Calculated properties

## Pb2Ti2P3F3 (#47), -4.5% biaxial strain in the (001) plane
SevenNet-0 (machine-learned potential) results
strain energy: 38.87 meV per atom
average in-plane stress (σxx + σyy)/2 (tensile > 0): -8.289 GPa

## GeSi3C3Sn (#8), +2% uniaxial strain along [100]
DFT-PBEsol results
strain energy: 4.298 meV per atom
longitudinal stress in uniaxial tension (+) or compression (−): 5.026 GPa

## WN (#139), -1.2% biaxial strain in the (001) plane
DFT-PBE results
remark: doubtful
strain energy: 7.898 meV per atom

## Ti3Ta2Al11 (P4mm), +2.4% uniaxial strain along [100]
PET-OMAD-S (machine-learned potential) results
strain energy: 3.802 meV per atom
longitudinal stress in uniaxial tension (+) or compression (−): 3.211 GPa

## TaP (I41md), -2.4% uniaxial strain along [100], other dimensions held
DFT (r2SCAN) results
strain energy: 11.09 meV per atom
longitudinal stress in uniaxial tension (+) or compression (−): -9.657 GPa

## Mg2ZnO3 (#164), -2% biaxial strain in the (0001) plane
DFT (LDA) results
strain energy: 9.802 meV per atom
average in-plane stress (σxx + σyy)/2 (tensile > 0): -8.608 GPa

## TaIrTe4 (Pmn21), -1% biaxial strain in the (001) plane
MACE-MPA-0+D3(BJ) (machine-learned potential) results
strain energy: 2.178 meV per atom
average in-plane stress (σxx + σyy)/2 (tensile > 0): -1.364 GPa

## wurtzite CdTe (P63mc), +1% uniaxial strain along [1-100]
PET-OMat-S+D3(BJ) (machine-learned potential) results
strain energy: 0.371 meV per atom
longitudinal stress in uniaxial tension (+) or compression (−): 0.344 GPa